Crystal	System	Method	Nearest surface Ru distance from adsorbate C [Å]	Nearest surface Ru distance from adsorbate H [Å]	Nearest surface Ru distance from adsorbate O [Å]	Longest C–H bond in the adsorbed species [Å]	C-C bond length of the adsorbed species [Å]	C–O bond distance in the adsorbate [Å]
CH2CH2OH adsorbed on the (0001) surface of Ru precovered with 1.9 chd per nm²	1.59 nm² cell, chd: 1,3-cyclohexadiene	rev-vdW-DF2	2.17	1.97	2.27	1.16	1.52	1.46